When the (0 1 5) surface of Li$_{4}$Sn$_{3}$ [#71] is calculated with r²SCAN, the surface energy is 0.55 J/m².
When the (1 1 3) surface of La$_{2}$Ni$_{4}$AlSi$_{3}$ [#115] (spin-paired calculation) is calculated with r²SCAN, the surface energy is 1.47 J/m².